Simulation summary

clean Mo(110) surface, bis(tert-butylimido)bis(dimethylamido)molybdenum adsorbed, surface cell area 1.54 nm²; transition-state theory on optB88-vdW//r²SCAN+rVV10 (remark: not checked against measurements); molecular desorption activation energy from the local Arrhenius slope at 250 °C 4.69 eV; log10 of the first-order rate constant for molecular desorption in s⁻¹ at 150 °C -31.9; log10 of the first-order rate constant for molecular desorption in s⁻¹ at 250 °C -21.2; log10 of the first-order rate constant for molecular desorption in s⁻¹ at 350 °C -14.0; log10 of the first-order rate constant for molecular desorption in s⁻¹ at 450 °C -8.8
a-Si3N4 surface model with 4.3 NH2 sites and 4.3 NH sites per nm², etch step (*N)2SiF2 + HF(g) → (*N)SiF3 + *NH (HF breaking the Si-N back bond, with a neighbouring group of the surface as the proton's relay; once the site has reacted with 1 HF; the site also has a dative bond to *NH), at the Si that starts bonded to F at 1.64, F at 1.68, N at 1.86, N at 1.96 and N at 1.97 Å, whose 1.86 Å bond breaks, 1.16 nm² cell; HSE06-D3(BJ)//r²SCAN+rVV10 (remark: not checked against measurements; its edge-sharing tetrahedra may be unusually reactive; one patch of a glass that a learned potential made; one site of one small amorphous model; other bonds change too; the surface is metastable, as it has a lower form); product energy relative to the separated reactants -3.93 eV
amorphous In-Ga-Zn oxide (In:Ga:Zn = 1:1:2), O atom (neighbours Ga at 1.86 Å (which has 4 O), Zn at 1.99 Å (4 O), In at 2.17 Å (4 O), Zn at 2.21 Å (5 O); 3.74 Å from the defect) at an O vacancy (charge 0; the missing O was bonded to 2 In and 2 Zn; nearest metals Zn at 1.7 Å, In at 1.8 Å, In at 2.5 Å, Zn at 2.6 Å and Zn at 3.5 Å); r²SCAN with half a core hole (remark: such values missed their lab check; a learned potential made the glass); O K-edge XAS onset shift vs. the same atom in the defect-free structure 0.40 eV; O K-edge absorption centroid shift relative to the same atom without the defect -0.05 eV
amorphous In-Zn-O with In:Zn = 5:1, In atom (bonded to 6 O; 3.72 Å from the defect) at interstitial H (charge -1; as H on metal; nearest metals Zn at 1.6 Å, In at 1.9 Å, In at 2.9 Å, Zn at 3.1 Å and In at 3.5 Å); r²SCAN (remark: not checked against measurements; a learned potential made the glass; usually not the lowest form at this charge; without the cell's charged background, about 0.2 eV higher per unit of positive charge; with the core hole its sign may differ); initial-state In 1s binding energy relative to the average for indium in the defect-free film 0.04 eV; defect-induced initial-state shift in the In 1s binding energy of the same atom -0.24 eV
slab of Si0.5Ge0.5(100)-(2×1) with one H at each end of every surface dimer, recoil ejection of GeH from the surface, kick along the outward normal to the group GeH as a whole, which has 2 Ge-Ge and 1 Ge-Si bonds to the surface and whose Ge lies 1.45 Å below the highest atom, 1.22 nm² cell at 0 K; r²SCAN+rVV10 on r²SCAN geometries (remark: not checked against measurements); ΔE for removal of neutral GeH to infinity (all atoms frozen) 6.19 eV
non-crystalline Al2O3 with 7.2 surface OH groups per square nanometer, reaction O-H* + MoO2Cl2 → O-MoO2Cl* + HCl at a full inhibitor layer of ethanol (bound by EtOH + OH* → C2H5O* + H2O; 5.4 per nm²), surface cell area 1.11 nm²; r²SCAN+rVV10 (remark: one patch of a glass that a learned potential made; the slab has a lower form); q_Bader of the reacting O atom at the transition state -1.45 e; q_Bader of the reacting H atom at the transition state 0.45 e; q_Bader of the reacting Mo atom at the transition state 2.59 e; q_Bader of the reacting Cl atom at the transition state -0.55 e
bare W(110), C atom (in C6H5S; bonded to H and 2 C, and to W of the surface; C-C 1.44 Å, C-surface W 2.53 Å; one of 2 alike) of reacted PhSH (split into C6H5S (on W) and H (on W)), coverage 0.88 per nm²; PBEsol ΔSCF on r²SCAN+rVV10 geometries (remark: its lab check passed, but had no case like this; other products may be lower); C 1s binding energy (referenced to the Fermi level, calibrated to one measured line) 284.86 eV
H-saturated Si(100)-(2×1) dimer surface, one H per dimer atom, reaction Si-H* + MoCl5 → Si-MoCl4* + HCl (ligand exchange on a hydrogen-ended surface), 1.18 nm² supercell; r²SCAN+rVV10; transition-state interatomic distance of the H–Cl bond made in the reaction 1.58 Å; transition-state interatomic distance of the Mo–Si bond made in the reaction 2.86 Å; transition-state interatomic distance of the Si–H bond broken in the reaction 1.83 Å; transition-state interatomic distance of the Mo–Cl bond broken in the reaction 2.63 Å; lower bound on the imaginary mode frequency at the first-order saddle point 467 cm⁻¹
AlN in P63mc, I3 (T2) stacking fault on (0001), repeated every 50 Å; TASK on r²SCAN geometries (remark: not checked against measurements); computed energy gap Eg of the pristine crystal (no fault) 5.904 eV
amorphous HfSiO4 network, reaction Si-O + H2O → Si-OH + H-O of one molecule with one Si-O bond, one site picked for a low-lying product, d(Si–O) = 1.68 Å, ∠Si–O–Si = 130°, attacked Si bound to 4 O, leaving O to 2 Si; transition-state theory on r²SCAN+rVV10 (remark: not checked against measurements; a learned potential made the glass; other bonds change too; the search is unsure in glasses with a metal; includes the molecule's move from another atom, where it may react more easily; no tunnelling or back reaction); log₁₀ k (k in s⁻¹, from the reactant complex, 400 °C) -10.2; log₁₀ k (k in s⁻¹, from the reactant complex, 900 °C) -0.5
wurtzite ZnO in P63mc, Fe on Zn's site, charge +1, spin 5/2, about C3v symmetry, nucleus: O with 4 Zn at 1.96 to 2.00 Å, 3.21 Å from the atom with the most spin; DD-PBE0 on HSE06 geometries; ¹⁷O Fermi contact term 0.49 MHz; anisotropic ¹⁷O hyperfine coupling constant b (A∥ = a + 2b) -0.26 MHz; ¹⁷O quadrupolar coupling constant CQ 0.20 MHz; integrated spin magnetization in the atom's Voronoi volume -0.001 electrons
hydroxylated (101) face of α-cristobalite (SiO2) bearing 4.9 Q³ silanols per nm², etch step (*O)2GeF2 + H2O(g) → (*O)GeF2(OH) + *OH (H2O breaking the Ge-O back bond; once the site has reacted with 1 HF; Ge in place of the reacting Si atom), cell area 1.63 nm²; r²SCAN+rVV10 (remark: this method missed its lab check on barriers); E_act (adsorbed reactants → TS) 0.66 eV; saddle-point energy relative to the separated-reactant asymptote 0.00 eV; reverse activation energy 0.18 eV; effective barrier (largest energy rise from an earlier to a later state along the pathway) 0.66 eV
dissociative ionization of gas-phase OsOF4 by electron impact to give OsF4⁺ + O + 2e⁻; r²SCAN-D4//ωB97X-D3(BJ) (remark: not checked against measurements; a ground state's spin is unsure); thermochemical onset at 0 K 15.88 eV
aqueous [Ru(C3H2O4)2(H2O)2]⁻, octahedral, doublet, ligand bound by 4 carboxyl O; ligand, in any protonation state: malonate; B3LYP-D4/C-PCM with no outer waters; highest harmonic frequency 3795 cm⁻¹
amorphous In-Ga-Zn oxide (In:Ga:Zn = 10:1:1), O atom (of a hydroxyl; neighbours In at 2.29 Å (which has 6 O), In at 2.34 Å (6 O), In at 2.43 Å (6 O); H at 0.974 Å; 0.97 Å from the defect) at interstitial H (charge +1; as a hydroxyl; nearest metals In at 2.6 Å, In at 2.7 Å, In at 2.7 Å, Ga at 2.9 Å and In at 3.0 Å); r²SCAN with half a core hole (remark: such values missed their lab check; a learned potential made the glass); O K-edge XAS onset shift vs. the same atom in the defect-free structure 2.45 eV; O K-edge absorption centroid shift relative to the same atom without the defect 1.20 eV
clean (001) surface of monoclinic WO3, ordered monolayer of the carboxylic acid C13H26O2 (R-COOH → RCOO* + H*, R = dodecyl, H* on a surface anion), packing density 3.69 molecules/nm², 2 per supercell; rev-vdW-DF2 (remark: this kind of calculation missed its lab check; protons moved, so the layer isn't quite the equation's product); monolayer thickness (top atom of the uncoated surface to top atom of the molecules, excluding H) 11.0 Å